According to HSE06, Al on Zr's site near the interface of amorphous ZrO2 on amorphous Al2O3 (4.7 Å into the amorphous ZrO2 from interface 1, at a site bonded to 6 O) (remark: one site in one model) has a spin-only total magnetic moment of the supercell, charge state +1 of 0.00 μ_B, a shortest interatomic distance from the Al atom to a bonded neighbour, O, charge state +1 of 1.790 Å and an IAO charge on the aluminum atom (q = +1) of 1.20 e.